[Meep, on r2SCAN] Ag2Pd3O9 (No. 71), gap: HSE06, wavelength: 365, period: 100, width: 30, height: 150: wire grid polarizer contrast ratio at 365 nm = 33.4 dB, WGP transmittance at 365 nm = 66 %
[Meep, on r2SCAN+rVV10 with the gap of HSE06] Ge2SbAs3 (Pbam): wire grid polarizer contrast ratio at 365 nm = 60.5 dB, WGP transmittance at 365 nm = 58 %
[Meep, on r2SCAN with the gap of HSE06] Ca3Mg2Al4Si4P2 (No. 12), gap: HSE06, wavelength: 365, period: 100, width: 30, height: 150 (remark: a lower bound): wire grid polarizer contrast ratio at 365 nm = 67.6 dB
[Meep, on r2SCAN] Zr2AlN MAX phase: wire grid polarizer contrast ratio at 365 nm = 25.0 dB, WGP transmittance at 365 nm = 66 %
[Meep, on r2SCAN] TaGeAs (No. 62): wire grid polarizer contrast ratio at 365 nm = 54.8 dB, WGP transmittance at 365 nm = 57 %
[Meep, on r2SCAN] TiW3P4 (No. 187): wire grid polarizer contrast ratio at 365 nm = 41.7 dB, WGP transmittance at 365 nm = 63 %
[Meep, on r2SCAN with the gap of HSE06] ScAuSi (F-43m): wire grid polarizer contrast ratio at 365 nm = 41.7 dB, WGP transmittance at 365 nm = 63 %
[Meep, on r2SCAN+rVV10] Ga8Bi3Sb5 (No. 6): wire grid polarizer contrast ratio at 365 nm = 39.8 dB, WGP transmittance at 365 nm = 64 %
[Meep, on r2SCAN+rVV10 with the gap of G0W0 from r2SCAN] Sc2GeSe4 (R-3m), gap: G0W0, wavelength: 365, period: 100, width: 30, height: 150: wire grid polarizer contrast ratio at 365 nm = 36.1 dB, WGP transmittance at 365 nm = 50 %
[Meep, on PBEsol] TiTaRe2 (No. 166), gap: HSE06, wavelength: 365, period: 100, width: 30, height: 150: wire grid polarizer contrast ratio at 365 nm = 48.1 dB, WGP transmittance at 365 nm = 59 %
[Meep, on r2SCAN] Hf2Os3IrZn2 (No. 224): wire grid polarizer contrast ratio at 365 nm = 44.3 dB, WGP transmittance at 365 nm = 61 %
[Meep, on r2SCAN] W2MnCoB2 (No. 31), gap: HSE06, wavelength: 365, period: 100, width: 30, height: 150: wire grid polarizer contrast ratio at 365 nm = 36.7 dB, WGP transmittance at 365 nm = 64 %
[Meep, on r2SCAN+rVV10] Ga4Bi3Sb (I-42m): wire grid polarizer contrast ratio at 365 nm = 53.0 dB, WGP transmittance at 365 nm = 58 %
[Meep, on r2SCAN+U] FeNb11O12 (No. 139), gap: HSE06, wavelength: 365, period: 100, width: 30, height: 150: wire grid polarizer contrast ratio at 365 nm = 20.7 dB, WGP transmittance at 365 nm = 64 %
[Meep, on PBEsol] Ta2CoNi4 (No. 12), gap: HSE06, wavelength: 365, period: 100, width: 30, height: 150: wire grid polarizer contrast ratio at 365 nm = 40.0 dB, WGP transmittance at 365 nm = 66 %
[Meep, on r2SCAN] BaCdSi (No. 129), gap: HSE06, wavelength: 365, period: 100, width: 30, height: 150: wire grid polarizer contrast ratio at 365 nm = 30.8 dB, WGP transmittance at 365 nm = 67 %
[Meep, on r2SCAN] PbU2O2 (No. 139): wire grid polarizer contrast ratio at 365 nm = 15.3 dB, WGP transmittance at 365 nm = 64 %
[Meep, on r2SCAN+rVV10 with the gap of HSE06] AgGa3Sb2Te2 (No. 115): wire grid polarizer contrast ratio at 365 nm = 27.4 dB, WGP transmittance at 365 nm = 66 %
[Meep, on r2SCAN+U with the gap of HSE06] NiPdO3 (No. 148): wire grid polarizer contrast ratio at 365 nm = 33.4 dB, WGP transmittance at 365 nm = 60 %
[Meep, on r2SCAN+rVV10 with the gap of HSE06] Li8Ag4BiSb3 (No. 215): wire grid polarizer contrast ratio at 365 nm = 57.3 dB, WGP transmittance at 365 nm = 56 %
[Meep, on r2SCAN with the gap of G0W0 from r2SCAN] half-Heusler HfCoAs, gap: G0W0, wavelength: 365, period: 100, width: 30, height: 150: wire grid polarizer contrast ratio at 365 nm = 49.2 dB, WGP transmittance at 365 nm = 55 %
[Meep, on r2SCAN] W3Ni3B2 (No. 189): wire grid polarizer contrast ratio at 365 nm = 36.2 dB, WGP transmittance at 365 nm = 65 %
[Meep, on r2SCAN] W2OsN (P4/nmm): wire grid polarizer contrast ratio at 365 nm = 43.9 dB, WGP transmittance at 365 nm = 62 %
[Meep, on r2SCAN] Ti2Sn6Ge2O5 (No. 4), gap: HSE06, wavelength: 365, period: 100, width: 30, height: 150: wire grid polarizer contrast ratio at 365 nm = 36.5 dB, WGP transmittance at 365 nm = 63 %